Computed values

Calculations on LaAcS3 (space group Pnma) with r2SCAN+rVV10 yield a minimum lanthanum–sulfur bond distance d_min of 2.90 Å and a minimum actinium–sulfur bond distance d_min of 2.96 Å.

Calculations on CuLa₂O₆Pt (space group P2₁/m) with r2SCAN+U yield a mean atomic volume of 12.6 A^3/atom.